Computed values

Formula & System & Theory & Remark & Mo 3d5/2 binding energy (referenced to the Fermi level, calibrated to one measured line) [eV] & Binding energy offset of the molybdenum 3d5/2 photoemission peak from the substrate's own peak [eV] \\
\hline
clean Mo(110) & surface Mo atom (bonded to H and 10 Mo, and to Si of the adsorbate; 0.1 Å above the adsorbate-free surface's top heavy atom) beside reacted SiH2Cl2 (split into SiH2 (on Mo) and 2 × Cl (on Mo)), coverage 0.89 per nm² & PBEsol ΔSCF on r²SCAN+rVV10 geometries & its lab check passed, but had no case like this; other products may be lower & 227.66 & -0.24 \\